DFT results

With DFT-HSE06, we obtain for Zn replacing Si in quartz (SiO₂) in P3₂21 (-1 charge state, S = 1/2, symmetry close to C2) a net spin on all the O atoms of 0.84 electrons, a net spin on all the Si atoms of 0.00 electrons and a net spin on all the Zn atoms of 0.15 electrons.